DFT results

crystal & space group & case & experimental value & theory & remark & result \\
\hline
La$_{2}$Mn$_{2}$O$_{3}$S$_{2}$ & I4/mmm, #139 & lattice fixed to that of La$_{2}$Fe$_{2}$O$_{3}$S$_{2}$ & - & PET-OMat-S (machine-learned potential) & - & min. optical phonon freq. at Γ (imag. as negative) 17.76 1/cm \\
V$_{5}$Ir & Cmmm, #65 & - & - & optPBE-vdW & - & enthalpy of formation -0.36 eV atom⁻¹ \\
Mg$_{4}$ZnSn & P4/mmm, #123 & - & - & DFT (PBEsol) & - & bulk modulus B$_{0}$ 42 GPa \\
magnesium oxide & - & - & electron mobility = 10 cm²/(V s) (rocksalt, 300 K, Hall mobility) & PBEsol on HSE06 bands with spin–orbit coupling & - & spherically averaged electron mobility μ$_{n}$ (300 K) 317.2 cm²/(V s); mean μ$_{e}$ in the strained plane at 300 K 317.2 cm²/(V s); electron drift mobility at 300 K, perpendicular to the strain plane 317.2 cm²/(V s) \\
InAl6N7 & R3m & +1% uniaxial strain along [0001], other dimensions held & - & DFT (PBEsol) & doubtful & direction-averaged optical dielectric constant 5.156; polarization-averaged long-wavelength refractive index 2.271 \\
LiSi2Sb3 & Imm2 & - & - & HISS & doubtful & theoretical minimum direct band gap 0.434 eV \\
NiBiSe & Pmn2$_{1}$, #31 & - & - & r2SCAN meta-GGA & - & cell volume per atom 20.7 A^3/atom \\
Hf$_{2}$TiO$_{6}$ & P$\bar{3}$m1, #164 & - & - & rVV10 & - & enthalpy of formation -3.22 eV atom⁻¹ \\
ZrTi$_{2}$O & Cmmm, #65 & - & - & DFT (PBEsol) & - & N(E) within ~0.4 eV of E$_{F}$ 0.616 states/eV per atom \\
SrMgAuSi$_{2}$ & I$\bar{4}$m2, #119 & - & - & DFT (PBEsol) & - & electron-phonon resistivity at 300 K 12.9 μΩ·cm \\
Cs$_{2}$VI$_{3}$F & Immm, #71 & - & - & HSE06 hybrid DFT & - & cell length a 4.306 Å; lattice parameter b 6.169 Å; cell parameter along the c axis 19.80 Å; calculated density 4.522 g/cm³; average nearest-neighbor distance ⟨d$_{NN}$⟩ 2.952 Å; shortest center-to-vertex distance in the V coordination polyhedron 2.153 Å \\
Ta2Nb2CN & P-3m1 & - & - & HSE06 hybrid DFT & without LO-TO splitting & ω$_{max}$(Γ) 672 1/cm \\